Computed values

Formula  Space group  Case  Method  Remark  Result
WBa₃O₆  Fm3̄m, #225  (311) surface  r²SCAN  -  valence band maximum below the vacuum level 4.25 eV
Ge₃MoO₉  P1, #1  -  HSE06  -  computed energy gap 4.43 eV
Sr2RuIO6  P-1  -  r²SCAN  -  theoretical density 5.42 g/cm3; decomposition energy ΔEd (compound minus competing phases) 53 meV atom⁻¹; cohesive energy Ec 4.65 eV/atom; electronic DOS g(EF) 0.13 per eV per atom
ordered In₀.₅Ga₀.₅VO₃  P2/c, #13  -  r2SCAN+U  -  theoretical density 5.56 g/cm3; decomposition energy ΔEd (compound minus competing phases) 7 meV atom⁻¹
BaRuO4  P21/c  -  a test of r2SCAN's magnetic order (no splitting calculated)  not an altermagnet  HSE06 mean altermagnetic band splitting 0.000 eV
CuFeRh4O8  F-43m  -  HSE06  -  largest atom-resolved magnetic moment 3.85 μ_B; saturation magnetisation μ_0M_s 0.38 T; energetic preference for ferromagnetism over the lowest-lying alternative ordering 2 meV per magnetic atom
Fe₅B₁₂N₁₂S₅  C2/m, #12  (001) surface  r²SCAN  -  surface formation energy 0.06 J/m2
CrTiGe  Pnma, #62  -  r²SCAN  -  theoretical density 6.29 g/cm3; cohesive energy Ec 4.46 eV/atom; electronic DOS g(EF) 0.526 per eV per atom
Cs2LiCl3  Pnma  -  PBE0  -  net magnetization 0.00 μ_B/atom
Al₅Ni₃Be₄O₁₆  P1, #1  -  r2SCAN+U  -  V/N 8.3 Å³ per atom
AuPt₂Pd  Pmmn, #59  -  r²SCAN  -  ΔHf -0.03 eV/atom
Ir2OsO6  P42/mnm  -  PBEsol  -  ΔHf -0.94 eV/atom
Au2RuO6  P-1  -  r2SCAN+rVV10  -  ΔHf -0.43 eV/atom
ZnVC  P3m1, #156  -  r²SCAN  -  ΔHf -0.08 eV/atom
Mn2TiTe4  Cmmm  -  r²SCAN  -  net magnetization 0.00 μ_B/atom
BeFe₈B₁₅  P1, #1  double counting: fixed, bands: pbesol, kelvin: 600  PBEsol+DMFT at 600 K with a fixed double counting, paramagnetic  -  band gap of the paramagnetic state from DMFT 0.0 eV; DMFT mass enhancement 1.29; Sommerfeld coefficient γ per formula unit from DMFT 38.4 mJ/(mol K²); maximum persistent local moment μ_loc (one Cartesian component, paramagnetic DMFT) 0.18 μ_B; maximum DMFT instantaneous local moment √⟨m_z²⟩ 1.67 μ_B